First-principles data

Q: What does DFT (LDA) give for Y<sub>2</sub>Ni<sub>6</sub>AlTl<sub>3</sub> in C2/m, No. 12 (remark: doubtful: it includes the strain energy of another functional's geometry)?
A: The ΔE<sub>mix</sub> vs. Cmmm YNi<sub>3</sub>Al<sub>2</sub> and Cmmm YNi<sub>3</sub>Tl<sub>2</sub> is 1.088 meV/atom.

Q: What does DFT (LDA) give for Y<sub>2</sub>Ni<sub>6</sub>Al<sub>3</sub>Tl in C2/m, No. 12 (remark: doubtful: it includes the strain energy of another functional's geometry)?
A: The ΔE<sub>mix</sub> vs. Cmmm YNi<sub>3</sub>Al<sub>2</sub> and Cmmm YNi<sub>3</sub>Tl<sub>2</sub> is -1.885 meV/atom.